[r2SCAN] NiCu (space group Amm2): magnetization M = 0.20 μB/atom
[HSE06] Cs3CuF6 (space group P-1), at 6 GPa (remark: without LO-TO splitting): highest Γ-point phonon frequency = 548 cm^-1
[PET-OMat-S (machine-learned potential)] ordered Sn0.25Ge0.75S0.5Se0.5 (space group R3m), (0001) plane strained biaxially by -1%: volume = 23.6 A^3/atom
[HSE06] YRhH6 (space group R-3m), cell parameters taken from LaRhH6: theoretical lowest direct band-gap energy E_dir = 3.053 eV
[SCAN+rVV10] ordered Ga0.25Al0.75Sb0.25As0.75 (space group R3m): theoretical band gap E_g = 0.63 eV
[PET-OMat-S (machine-learned potential)] Ag2ZnSiS4 (space group I-4): shear modulus (VRH average) = 20.72 GPa, Young's modulus E in the Hill approximation = 55.87 GPa, elastic stiffness coefficient c11 = 83.91 GPa, elastic stiffness coefficient c12 = 54.28 GPa, elastic stiffness coefficient c13 = 51.06 GPa, elastic stiffness coefficient c33 = 73.98 GPa
[PET-OMat-S (machine-learned potential)] Ti2ZrAl6 (space group P6/mmm): volume = 16.9 A^3/atom
[PBEsol] Rb2TlAsO4 (space group Imm2): wavenumber of the lowest-lying optical phonon at the Brillouin zone centre (negative if imaginary) = 32.14 cm^-1, mean high-frequency relative permittivity = 3.451, zero-frequency electronic refractive index (directional average) = 1.858
[PET-MAD-S 1.6 (machine-learned potential)] Mg2La2Pd (space group I4/mmm): wavenumber of the lowest-lying optical phonon at the Brillouin zone centre (negative if imaginary) = 37.32 cm^-1
[LDA] Sr3SeTe2 (space group P-3m1): theoretical band gap E_g = 1.65 eV
[PBEsol] ilmenite-type NiTiO3, under uniaxial strain of +3% in the [1-100] direction (remark: not the ground state): largest atomic spin magnetic moment = 1.507 Bohr magnetons, strain energy = 5.974 meV atom⁻¹, longitudinal stress in uniaxial tension (+) or compression (−) = 6.562 GPa [experimental value: unstrained NiTiO3 (trigonal, R-3): ordered moment 2.2 μB (for Ni, 4.2 K)]
[M06-SX] ordered PbZnSe1.5Te0.5 (space group R3m): theoretical band gap E_g = 1.10 eV
[r2SCAN] Mg2PbGePAs3 (space group P1) (remark: without LO-TO splitting): highest Γ-point phonon frequency = 356 cm^-1
[M05-2X] NaAgF6 (space group R-3), +1% uniaxial strain along [1-100]: theoretical band gap E_g = 7.26 eV
[PBEsol] MgInAl (space group Imma): E_f = 0.07 eV/atom
[PBEsol] SrZn3In (space group I4mm) (remark: without LO-TO splitting): highest Γ-point phonon frequency = 178 cm^-1